Calculated properties

According to r2SCAN ΔSCF on r2SCAN+rVV10 geometries, an O atom (bonded to H and O, and to Hf of the surface) of intact adsorbed H2O2 on aminated monoclinic HfO2(001) with 3.8 × 10¹⁴ cm⁻² bridging NH2 and 3.8 × 10¹⁴ cm⁻² bridging OH (adsorbate coverage of 0.95 per nm²) (remark: its lab check passed, but had no case like this; the surface is metastable, as it has a lower form) has an O 1s BE shift from the substrate line (initial-state part only) of 2.99 eV.
According to r2SCAN+rVV10, the band of the Si-O stretch of O bonded to B and Si (mixed with the B-O stretch of O bonded to B and Si; the lower in wavenumber of 2 such; one mode per cell) at the reacting site after the step B-O-H* + Hf(NMe2)4 → B-O-Hf(NMe2)3* + HNMe2 (earlier: BCl3 binds at O-H and loses Cl as HCl, then H2O replaces the grafted group's Cl with OH, releasing HCl (twice)) on α-cristobalite SiO2(101) with 4.9 single silanols per nm² (1.6 nm² cell) (remark: not checked against measurements; the product may have lower forms) has a surface-normal component of the infrared intensity per cell of 7.1 km/mol.
According to PBEsol on HSE06 geometries, Al on Zr's site next to Si on Zr's site in monoclinic ZrO2 (space group P21/c) (charge 0, spin 1/2, about C1 symmetry, nucleus: Zr with 7 O at 2.07 to 2.22 Å, 2.22 Å from the atom with the most spin) (remark: a lower, rearranged state exists) has a CQ(⁹¹Zr) of -46.1 MHz and a net spin within the atom's Voronoi cell of -0.009 electrons.
At the r2SCAN+rVV10 level, the reaction N-GaEt2* + NH3 + NH3 → N-GaEt(NH2)* + C2H6 + NH3 (co-reactant's ligand exchange; following N-H* + GaEt3 → N-GaEt2* + C2H6; the grafted Ga is bonded to one N and one NH2 of the surface) on β-Si3N4(0001) with 6.0 NH2 and 6.0 NH per nm² (1.50 nm² cell) shows a highest occupied level of the slab relative to the vacuum level before the reaction of -4.59 eV, a vacuum-referenced LUMO level of the slab prior to the reaction of -0.75 eV and a surface-normal dipole of the simulation cell at the TS minus that of the surface before reaction (positive outwards) of 0.43 e Å.
At the harmonic transition-state theory on rev-vdW-DF2 level, the Si-terminated HfSi(210) (axes b < c < a) step HI* + O* → OH* + I* (remark: this method missed its lab check on barriers) shows a lg(kf/s⁻¹) at 200 °C, site-normalised, unit coverages of 9.8, a lg(kf/s⁻¹) at 300 °C, site-normalised, unit coverages of 10.3, a lg(kf/s⁻¹) at 400 °C, site-normalised, unit coverages of 10.7 and a log10 of the backward rate constant in site⁻¹ s⁻¹ at 300 °C and unit coverages of 5.3.
At the rev-vdW-DF2 level, Ir(MeCp)(chd) adsorbed on Ir(211) precovered with 7.7 NH per nm² (1.82 nm² cell, chd: 1,3-cyclohexadiene) (remark: an adsorbate's ring lies on the surface, and has nearly left its metal) shows a shortest bond between an Ir atom of the adsorbate and an Ir atom of the surface of 2.56 Å, a smallest bond length between C of the adsorbate and Ir of the surface of 2.13 Å, a longest C-C bond length in the adsorbate of 1.54 Å and a longest Ir–C bond in the adsorbed species of 2.19 Å.
At the PBEsol level, ZB ZnO containing 33.3% manganese (cation basis) (zero external stress, random alloy modelled by one Zn32Mn16O48 SQS) (remark: the same calculation in HSE06 missed its lab check; an electronic state is unsure; a structure has almost no gap, so the k-mesh may be too coarse) shows a calculated E_gap (counting any defect levels) of 0.0 eV.
According to r2SCAN on r2SCAN+rVV10 geometries, the adsorbed product of the step O-H* + O-AlMe(OiPr)* → (O)2Al(OiPr)* + CH4 (earlier: AlMe2(OiPr) monomer binds at O-H and loses Me as CH4) on hydroxylated hexagonal La2O3(0001), with 10.0 OH per nm² (coverage 0.83 per nm²) (remark: one of several forms of this termination; the surface is metastable, as it has a lower form; the product may have lower forms) has an adsorbate-induced VL shift vs. the surface before adsorption of 0.17 eV.
According to HSE06 on r2SCAN geometries, a Zn atom (bonded to 4 O at 1.95 to 2.02 Å) in amorphous In-Zn oxide (In:Zn = 5:1) (defect-free, quenched sample 5) (remark: such values missed their lab check; a learned potential made the glass) has a nuclear quadrupole coupling constant C_Q of ⁶⁷Zn of 26.6 MHz.
At the DD-PBE0 on HSE06 geometries level, a Be–Ge defect pair (Be_Al–Ge_Al) in aluminum nitride (AlN) (charge +1, spin 1/2, about C1 symmetry, nucleus: Al with 4 N at 1.86 to 1.90 Å, 1.88 Å from the atom with the most spin) shows an e²qQ/h of ²⁷Al of -4.01 MHz and a net spin within the atom's Voronoi cell of -0.001 electrons.
According to r²SCAN, P trapped at a vacancy of Hf in HfN (space group Fm-3m) (P next to 1 N) (remark: rough, from a coarse k-mesh) has a defect relaxation volume of 7.5 Å³.
According to RPBE, a Fe monomer at a close-packed step on Pt(100) (remark: the same calculation in r2SCAN+rVV10 missed its lab check on barriers) has a terrace hopping barrier, upper terrace of 1.091 eV, an activation energy for adatom hopping along the foot of the step of 0.750 eV, a hopping barrier for interlayer transport down the step, measured from the upper-edge site of 1.081 eV, an Ehrlich-Schwoebel (ES) barrier, hopping mechanism, as descent saddle minus terrace saddle of 0.128 eV, a downhill exchange barrier at the step, from the upper edge of 0.585 eV and a ΔEES for the exchange mechanism, ETS(descent) − ETS(terrace) of -0.368 eV.